| formula | symmetry | functional | result |
|---|---|---|---|
| Bi2Ni2S5 | C2/m | r2SCAN+rVV10 | maximum local magnetic moment 1.40 μ_B; magnetization 0.00 T; energy by which FM order is favored over the best competing order -140 meV per magnetic atom |
| Cr3Ni3Pd | P4/mmm | r²SCAN | maximum local magnetic moment 2.95 μ_B; magnetization 0.07 T; magnitude of the spin polarization at the Fermi level 12 %; energy by which FM order is favored over the best competing order -228 meV per magnetic atom |
| Co4GeSi | Pmn21 | r²SCAN | maximum local magnetic moment 1.16 μ_B; magnetization 0.57 T; magnitude of the spin polarization at the Fermi level 40 %; energy by which FM order is favored over the best competing order 10 meV per magnetic atom |
| FeO2 | I-42d | r²SCAN | maximum local magnetic moment 2.62 μ_B; magnetization 0.00 T; energy by which FM order is favored over the best competing order -259 meV per magnetic atom |